First-principles data

## Ge2Si3 (C2/m), (001) surface, 5.3 Å film, hydrogen-capped
r2SCAN meta-GGA results
calculated smallest direct gap: 2.470 eV

## WSTe (P6_3mc)
PBE+D3(BJ) results
calculated smallest direct gap: 1.476 eV